Simulation summary

According to HSE06, orthorhombic Hg3S2Se [Cmc21] has an average volume per atom of 27.1 Å³/atom.

At the PET-OMAD-S (machine-learned potential) level, trigonal GaB3As3P [P3m1] shows an average volume per atom of 15.0 Å³/atom.